crystal	symmetry	case	theory	remark	density of states within about 0.4 eV of the Fermi energy [states/eV per atom]
monoclinic Sc₄SiAsS₂	No. 10	point defect Sn(As), 1 out of 4	hybrid DFT (HSE06)	doubtful: the average over energy may be far from the value at the Fermi level itself, and can even change the other way	0.200
HfNbRh6	P4/mmm	neutral Nb-on-Rh antisite (site 2 of 2), 32-atom cell	DFT (r2SCAN)	-	0.664
monoclinic Pd₂PtBa	No. 12	-	r2SCAN+rVV10	-	0.573
tetragonal In₃SbSe₂	No. 139	-	DFT (r2SCAN)	doubtful	0.274